Calculated properties

| crystal | method | W-O distance to the leaving ligand in the reactant [Å] | total Wiberg-Mayer bond order to the leaving ligand | relaxed force constant of the bond that breaks [N/m] | Bader charge on the leaving ligand in the reactant [e] | electronic dissociation energy to unrelaxed fragments [kJ/mol] |
|---|---|---|---|---|---|---|
| the gas-phase reaction W(OtBu)5 → W(OtBu)4 + OtBu | PBE0-D3(BJ) | 1.944 | 0.79 | 302 | -0.61 | 470 |